compound; symmetry; method; formation energy [eV per atom]
K5Eu2Si4O13F; P2_1/m; r²SCAN; -2.88
Ti5V; Amm2; r²SCAN; 0.04
Pd8Pt; I4/mmm; r²SCAN; -0.01
Pd12SiBi3; P4/mmm; r²SCAN; -0.25
Na3AlV2O8; P-3m1; r²SCAN; -2.59
Co6AuP4; P-6m2; r²SCAN; -0.35
PmSmTb2N4; P2/m; r²SCAN; -1.81
Tl3LaTm2Se6; C2/m; r2SCAN+rVV10; -1.60
Hf3Co4Zn; R-3m; r²SCAN; -0.33
InAsO3; Pnma; r²SCAN; -1.51
BaCaCu2Zn2; P-3m1; r²SCAN; -0.14
TaNi9Si2; P4/mmm; r²SCAN; -0.39